Simulation summary

Formula & Symmetry & Case & Method & Remark & Result & experiment \\
\hline
Li2 S1 Se3 Si1 Sr1 & #8 & - & DFT-HSE06 & - & volume 23 Å³ per atom & - \\
As6 Ga5 In3 P2 & #160 & +3.6% shear strain between [1-100] and [0001] & r2SCAN+D4 & - & calculated smallest direct gap 0.337 eV & - \\
Ca1 I6 Rb1 Sb1 & #149 & - & DFT-PBEsol & - & volume 47 Å³ per atom & - \\
Ni1 Si1 Ta1 & #187 & - & DFT-r2SCAN & - & formation energy -0.5 eV per atom & - \\
cadmium diarsenide & #96 & - & PET-OMAD-S+D3(BJ) (machine-learned potential) & - & volume 26 Å³ per atom & - \\
Co1 Ga1 Pd1 Ti1 & #216 & - & DFT-HSE06 & without LO-TO splitting & highest zone-center phonon frequency 252 cm⁻¹ & - \\
TiRh2 & P63/mmc & - & DFT-r2SCAN & - & density of states within about 0.2 eV of the Fermi level 0.559 states/eV per atom; Drude plasma energy (mean over directions) 4.029 eV; Drude plasma energy (in the basal plane) 3.300 eV; Drude plasma energy (along c) 5.189 eV; resistivity times mean free path, ρλ (mean over directions) 13.55 10⁻¹⁶ Ω m²; resistivity times mean free path, ρλ (in the basal plane) 21.60 10⁻¹⁶ Ω m² & - \\
BeZn4S4Se & Imm2 & - & DFT-PBEsol & - & bulk modulus 79 GPa & - \\
Fe2 La2 Ru1 Si6 Y1 & #12 & - & DFT-PBEsol & - & density of states within about 0.4 eV of the Fermi level 0.688 states/eV per atom; shear modulus (Hill average) 52.04 GPa; Young's modulus (Hill average) 137.7 GPa; highest zone-centre vibration of the computed cell 414.7 cm⁻¹; energy of mixing from La2YFe3Si6 and La2YRu3Si6 in the C2/m structure 0.473 meV/atom; Poisson's ratio (Hill average) 0.323 & - \\
NaSbTe2 & R-3m & - & DFT-PBEsol & - & volume 31 Å³ per atom & - \\
Hg1 Se2 Zn1 & #156 & - & Stillinger-Weber (force field) & - & volume 25 Å³ per atom & - \\
Ag1 Cu1 Ge1 Hg1 S3 Te1 & #1 & - & r2SCAN+D3(BJ) & - & energy of mixing from Ag2HgGeS3Te and Cu2HgGeS3Te in the Cm structure -0.461 meV/atom & - \\
Al2 Ca1 La1 Si2 & #164 & - & DFT-r2SCAN & - & resistivity at 300 K 57 μΩ cm & - \\
VNbCN & I41md & - & DFT (LDA) & - & density of states within about 0.2 eV of the Fermi level 0.660 states/eV per atom & - \\
Nb1 O8 Si2 Y1 & #82 & - & DFT-PBEsol & - & elastic constant C13 142.9 GPa; elastic constant C33 296.5 GPa; elastic constant C44 78.12 GPa; Poisson's ratio (Hill average) 0.309; longitudinal speed of sound in a polycrystal 8.320 km/s; transverse speed of sound in a polycrystal 4.371 km/s & - \\
NiAs-type barium monoxide & #194 & -2% biaxial strain in the (11-20) plane & GLLB-SC & - & calculated band gap 5.3 eV & unstrained BaO (Fm-3m): band gap = 3.8 eV \\